Simulation summary

As2CsF12Tl (P-1), biaxially strained by -1.2% in the (001) plane
functional: DFT (PBE)
d_max from Tl to its first coordination shell: 3.197 Å
strain component in the direction normal to (001): 1.186 %

GeO4Si (I41md)
functional: rigid-ion Morse (force field)
average volume per atom: 8.9 Å^3/atom